Calculated properties

Tl<sub>2</sub>ZrSe<sub>3</sub> (P2<sub>1</sub>/m, monoclinic) by r2SCAN+rVV10 => field gradient Vzz (Zr) -1.53 ×10²¹ V/m², field gradient's asymmetry (Zr) 0.25, quadrupole coupling size (Zr) 6.50 MHz, highest NQR line (Zr) 1.93 MHz
CaCo<sub>2</sub>O<sub>4</sub> (I4<sub>1</sub>/a, tetragonal) by r2SCAN+U => field gradient Vzz (Ca) -1.64 ×10²¹ V/m², field gradient's asymmetry (Ca) 0.00, quadrupole coupling size (Ca) 1.62 MHz, highest NQR line (Ca) 0.347 MHz, field gradient Vzz (Co) 6.92 ×10²¹ V/m², field gradient's asymmetry (Co) 0.28
CrRh<sub>2</sub> (Cmcm, orthorhombic) by DFT (r2SCAN) => field gradient Vzz (Cr) 1.05 ×10²¹ V/m², field gradient's asymmetry (Cr) 0.73, quadrupole coupling size (Cr) 3.80 MHz, highest NQR line (Cr) 2.06 MHz
Ca(HF)(AsF<sub>6</sub>)<sub>2</sub> (P2<sub>1</sub>/c, monoclinic) by DFT (r2SCAN) => field gradient Vzz (Ca) 1.32 ×10²¹ V/m², field gradient's asymmetry (Ca) 0.58, quadrupole coupling size (Ca) 1.30 MHz, highest NQR line (Ca) 0.269 MHz, field gradient Vzz (H) 4.26 ×10²¹ V/m², field gradient's asymmetry (H) 0.01
Ba<sub>2</sub>Au<sub>4</sub>In<sub>3</sub>Ga (P-4m2, tetragonal) by DFT (r2SCAN) => field gradient Vzz (Ba) 1.20 ×10²¹ V/m², field gradient's asymmetry (Ba) 0.11, quadrupole coupling size (Ba) 6.86 MHz, highest NQR line (Ba) 3.44 MHz, field gradient Vzz (Ga) -1.60 ×10²¹ V/m², field gradient's asymmetry (Ga) 0.00
YHfGa<sub>3</sub> (Cmcm, orthorhombic) by DFT (r2SCAN) => field gradient Vzz (Y) -2.09 ×10²¹ V/m², field gradient's asymmetry (Y) 0.05, field gradient Vzz (Hf) -9.81 ×10²¹ V/m², field gradient's asymmetry (Hf) 0.20, quadrupole coupling size (Hf) 799 MHz, highest NQR line (Hf) 171 MHz
CdTeF<sub>6</sub> (R-3, rhombohedral) by DFT (r2SCAN) => field gradient Vzz (Cd) -2.12 ×10²¹ V/m², field gradient's asymmetry (Cd) 0.00, field gradient Vzz (Te) -1.37 ×10²¹ V/m², field gradient's asymmetry (Te) 0.00, field gradient Vzz (F) 11.5 ×10²¹ V/m², field gradient's asymmetry (F) 0.21
HfNbMoZn (P4mm, tetragonal) by DFT (r2SCAN) => field gradient Vzz (Zn) -2.01 ×10²¹ V/m², field gradient's asymmetry (Zn) 0.00, quadrupole coupling size (Zn) 5.93 MHz, highest NQR line (Zn) 1.78 MHz
Li<sub>2</sub>ZnSnO<sub>4</sub> (Pc, monoclinic) by DFT (r2SCAN) => field gradient Vzz (Zn) -1.61 ×10²¹ V/m², field gradient's asymmetry (Zn) 0.60, quadrupole coupling size (Zn) 4.75 MHz, highest NQR line (Zn) 1.34 MHz, field gradient Vzz (Sn) -2.90 ×10²¹ V/m², field gradient's asymmetry (Sn) 0.73
CoIrGaAl (P4mm, tetragonal) by DFT (r2SCAN) => field gradient Vzz (Co) -0.72 ×10²¹ V/m², field gradient's asymmetry (Co) 0.00, quadrupole coupling size (Co) 7.27 MHz, highest NQR line (Co) 1.56 MHz, field gradient Vzz (Ga) -1.04 ×10²¹ V/m², field gradient's asymmetry (Ga) 0.00
AgAlCr<sub>4</sub>S<sub>8</sub> (F-43m, cubic) by DFT (r2SCAN) => field gradient Vzz (Ag) 0.22 ×10²¹ V/m², field gradient's asymmetry (Ag) 0.00, field gradient Vzz (Al) 0.095 ×10²¹ V/m², field gradient's asymmetry (Al) 0.00, quadrupole coupling size (Al) 0.337 MHz, highest NQR line (Al) 0.101 MHz
NiMnTaO<sub>6</sub> (P4<sub>2</sub>nm, tetragonal) by r2SCAN+U => field gradient Vzz (Ni) -6.35 ×10²¹ V/m², field gradient's asymmetry (Ni) 0.10, quadrupole coupling size (Ni) 24.9 MHz, highest NQR line (Ni) 12.5 MHz, field gradient Vzz (Mn) 1.91 ×10²¹ V/m², field gradient's asymmetry (Mn) 0.85